| crystal | system | functional | remark | result |
|---|---|---|---|---|
| dissociation of adsorbed CNH into adsorbed CN and H on Mo(110) | - | harmonic transition-state theory on optB88-vdW//rev-vdW-DF2 | the same calculation in rev-vdW-DF2 missed its lab check on barriers | lg(k_fwd/s⁻¹) at 200 °C 4.5; lg(k_fwd/s⁻¹) at 300 °C 6.1; lg(k_fwd/s⁻¹) at 400 °C 7.2; log10 of the reverse rate coefficient in s⁻¹ per surface site at 300 °C, for unit coverages of the reacting species -1.4 |
| CHCHNH₂* dissociation to CHCHNH* + H* on the NiAl(110) surface exposing both Al and Ni | - | harmonic transition-state theory on optB88-vdW//rev-vdW-DF2 | the same calculation in rev-vdW-DF2 missed its lab check on barriers | lg(k_fwd/s⁻¹) at 200 °C 8.5; lg(k_fwd/s⁻¹) at 300 °C 9.3; lg(k_fwd/s⁻¹) at 400 °C 10.0; log10 of the reverse rate coefficient in s⁻¹ per surface site at 300 °C, for unit coverages of the reacting species 4.9 |
| dissociation of adsorbed CH₃CH(CH₃)CH₂C(CH₃)CH₃ into adsorbed CH₃CH(CH₃)CHC(CH₃)CH₃ and H on Ru(101̄1) | - | harmonic transition-state theory on optB88-vdW//rev-vdW-DF2 | the same calculation in rev-vdW-DF2 missed its lab check on barriers | lg(k_fwd/s⁻¹) at 200 °C 12.6; lg(k_fwd/s⁻¹) at 300 °C 12.7; lg(k_fwd/s⁻¹) at 400 °C 12.8; log10 of the reverse rate coefficient in s⁻¹ per surface site at 300 °C, for unit coverages of the reacting species 7.4 |
| reaction NbCp(CO)3* → Nb(CO)3* + (Cp)* on Si-terminated NbSi2(10-12) | - | harmonic transition-state theory on rev-vdW-DF2 | this method missed its lab check on barriers; the surface itself rearranges; the saddle has no imaginary mode on a rigid slab; the barrier may be too low, as DFT didn't follow the whole path; the barrier may be far too high, as the path may not begin at the reactant's lowest pose; DFT didn't follow the whole path | lg(k_fwd/s⁻¹) at 200 °C -3.5; lg(k_fwd/s⁻¹) at 300 °C -0.7; lg(k_fwd/s⁻¹) at 400 °C 1.4 |
| surface step CCH₂CH₂CHCCH₂CHC* + O* → CCH₂CH₂CCCH₂CHC* + OH* on the (211) face of iridium | - | harmonic transition-state theory on optB88-vdW//rev-vdW-DF2 | the same calculation in rev-vdW-DF2 missed its lab check on barriers | log10 of the site-normalized forward rate constant in s⁻¹ at unit coverages, 200 °C -0.5; log10 of the site-normalized forward rate constant in s⁻¹ at unit coverages, 300 °C 1.8; log10 of the site-normalized forward rate constant in s⁻¹ at unit coverages, 400 °C 3.5; log10 of the reverse rate coefficient in s⁻¹ per surface site at 300 °C, for unit coverages of the reacting species -1.5 |
| the reaction CH2C(CH)CH* → CHC(CH)CH* + H* on Si-terminated hexagonal MoSi2(10-11) | - | harmonic transition-state theory on RPBE//rev-vdW-DF2 | a much lower path may exist | lg(k_fwd/s⁻¹) at 200 °C 2.8; lg(k_fwd/s⁻¹) at 300 °C 4.6; lg(k_fwd/s⁻¹) at 400 °C 5.8; log10 of the reverse rate coefficient in s⁻¹ per surface site at 300 °C, for unit coverages of the reacting species 5.5 |
| Co(0001) surface reaction iPr-MeAMD(ad) + CH₃CH₂OH(ad) → H(iPr-MeAMD)(ad) + CH₃CH₂O(ad) | HiPr-amd: N,N'-diisopropylacetamidine, iPr-amd: N,N'-diisopropylacetamidinate | harmonic transition-state theory on optB88-vdW//rev-vdW-DF2 | the same calculation in rev-vdW-DF2 missed its lab check on barriers | log10 of the site-normalized forward rate constant in s⁻¹ at unit coverages, 200 °C 10.8; log10 of the site-normalized forward rate constant in s⁻¹ at unit coverages, 300 °C 10.9; log10 of the site-normalized forward rate constant in s⁻¹ at unit coverages, 400 °C 10.9; log10 of the reverse rate coefficient in s⁻¹ per surface site at 300 °C, for unit coverages of the reacting species 8.8 |
| Al(C₂H₅)Br₂(a) → Al(C₂H₅)Br(a) + Br(a) on the Al-terminated (110) face of Al₃Ta | - | harmonic transition-state theory on RPBE//rev-vdW-DF2 | no saddle was found on the path | lg(k_fwd/s⁻¹) at 200 °C 10.3; lg(k_fwd/s⁻¹) at 300 °C 11.0; lg(k_fwd/s⁻¹) at 400 °C 11.4; log₁₀ of the surface reaction probability per collision from the gas phase at 300 °C 0.0 |
| the reaction CH2CHCHCHO* → CH2CHCHCO* + H* on Rh(211) | - | harmonic transition-state theory on rev-vdW-DF2 | this method missed its lab check on barriers | lg(k_fwd/s⁻¹) at 200 °C 5.6; lg(k_fwd/s⁻¹) at 300 °C 6.8; lg(k_fwd/s⁻¹) at 400 °C 7.7; log10 of the reverse rate coefficient in s⁻¹ per surface site at 300 °C, for unit coverages of the reacting species 7.0 |
| Cu(111) surface reaction iPr-MeAMD(ad) + NH₃(ad) → H(iPr-MeAMD)(ad) + NH₂(ad) | HiPr-amd: N,N'-diisopropylacetamidine, iPr-amd: N,N'-diisopropylacetamidinate | harmonic transition-state theory on RPBE//rev-vdW-DF2 | - | log10 of the site-normalized forward rate constant in s⁻¹ at unit coverages, 200 °C 2.7; log10 of the site-normalized forward rate constant in s⁻¹ at unit coverages, 300 °C 4.2; log10 of the site-normalized forward rate constant in s⁻¹ at unit coverages, 400 °C 5.3; log10 of the reverse rate coefficient in s⁻¹ per surface site at 300 °C, for unit coverages of the reacting species 6.4 |
| the reaction Ti(CH3CH(CH3)O)2(NH)* → Ti(CH3CH(CH3)O)2N* + H* on N/Ti-terminated TiN(100) | - | harmonic transition-state theory on r2SCAN+rVV10//rev-vdW-DF2 | the same calculation in rev-vdW-DF2 missed its lab check on barriers | lg(k_fwd/s⁻¹) at 200 °C 0.0; lg(k_fwd/s⁻¹) at 300 °C 2.1; lg(k_fwd/s⁻¹) at 400 °C 3.6; log10 of the reverse rate coefficient in s⁻¹ per surface site at 300 °C, for unit coverages of the reacting species 6.7 |
| Si₂H₆(a) + Cl(a) → SiH₃SiH₂(a) + HCl(a) step on the Si termination of TiSi(210) (axis lengths b < c < a) | - | harmonic transition-state theory on optB88-vdW//rev-vdW-DF2 | the same calculation in rev-vdW-DF2 missed its lab check on barriers; an adsorbate has partly split; the barrier may be too low, as DFT didn't follow the whole path; the barrier may be far too high, as the path may not begin at the reactant's lowest pose | log10 of the site-normalized forward rate constant in s⁻¹ at unit coverages, 200 °C -8.3; log10 of the site-normalized forward rate constant in s⁻¹ at unit coverages, 300 °C -4.4; log10 of the site-normalized forward rate constant in s⁻¹ at unit coverages, 400 °C -1.7 |
| loss of one H atom from adsorbed SiHF to the surface, forming SiF* and H*, on Si-terminated WSi₂(112) in the tetragonal phase | - | harmonic transition-state theory on optB88-vdW//rev-vdW-DF2 | the same calculation in rev-vdW-DF2 missed its lab check on barriers; the surface itself rearranges; the barrier may be too low, as DFT didn't follow the whole path | lg(k_fwd/s⁻¹) at 200 °C 5.8; lg(k_fwd/s⁻¹) at 300 °C 7.0; lg(k_fwd/s⁻¹) at 400 °C 7.8; log10 of the reverse rate coefficient in s⁻¹ per surface site at 300 °C, for unit coverages of the reacting species 6.8 |
| CoH(PF₃)₄* → CoH(PF₃)₃* + PF₃* on Al/Co-terminated CoAl(110) | - | harmonic transition-state theory on r2SCAN+rVV10//rev-vdW-DF2 | the same calculation in rev-vdW-DF2 missed its lab check on barriers; only an estimate, as no saddle converged; the slab's lower magnetic state isn't used; a reactant or product has no intact minimum; further bonds break past the saddle | lg(k_fwd/s⁻¹) at 200 °C 1.5; lg(k_fwd/s⁻¹) at 300 °C 3.5; lg(k_fwd/s⁻¹) at 400 °C 4.9; log₁₀ of the surface reaction probability per collision from the gas phase at 300 °C -9.1 |
| *CHNH₂ → *NH₂ + *CH on the Si-terminated (111) facet of CoSi₂ | - | harmonic transition-state theory on rev-vdW-DF2 | this method missed its lab check on barriers | lg(k_fwd/s⁻¹) at 200 °C 4.9; lg(k_fwd/s⁻¹) at 300 °C 6.4; lg(k_fwd/s⁻¹) at 400 °C 7.5; log10 of the reverse rate coefficient in s⁻¹ per surface site at 300 °C, for unit coverages of the reacting species 4.5 |
| dissociation of adsorbed CH₂OH into adsorbed HCHO and H on W(110) | - | harmonic transition-state theory on r2SCAN+rVV10//rev-vdW-DF2 | the same calculation in rev-vdW-DF2 missed its lab check on barriers | lg(k_fwd/s⁻¹) at 200 °C 8.9; lg(k_fwd/s⁻¹) at 300 °C 9.7; lg(k_fwd/s⁻¹) at 400 °C 10.2; log10 of the reverse rate coefficient in s⁻¹ per surface site at 300 °C, for unit coverages of the reacting species -3.8 |